{"formula": "InAl4As5", "sg": "I-4m2", "xc": "HSE06", "computed min. direct gap [eV]": 2.04, "bandgap calculated with spin–orbit coupling (SOC) [eV]": 1.88}
{"formula": "YZn3", "sg": "Pnma", "case": "(211)-oriented surface", "xc": "r²SCAN", "vacuum work function [eV]": 3.8}
{"formula": "Ge2Ni3", "sg": "P-6m2", "xc": "PBEsol", "bulk modulus B [GPa]": 179}
{"formula": "AlAsO8Ti2", "sg": "C222", "case": "temperature: 300", "xc": "HSE06", "c-axis lattice thermal conductivity at 300 K from the Boltzmann transport equation with HSE06 [W/m·K]": 19.63}
{"formula": "N6Si5", "sg": "P2_1/m", "xc": "r²SCAN", "bulk modulus B [GPa]": 112}
{"formula": "MgSn4Te5", "sg": "C2/m", "case": "temperature: 600, bands: hse06, carriers: holes, doping: 19", "xc": "perturbation theory (r²SCAN)", "AMSET input high-frequency relative permittivity": 31.5}
{"formula": "CdNi4O16Pd2Pt2Zn3", "sg": "Pmm2", "xc": "r²SCAN+U", "mass density [g/cc]": 7.45, "energy above the convex hull of competing phases [meV per atom]": 16}
{"formula": "MnTe5", "sg": "Cmmm", "xc": "r²SCAN+rVV10", "net magnetic moment μ [μ_B/atom]": 0.0}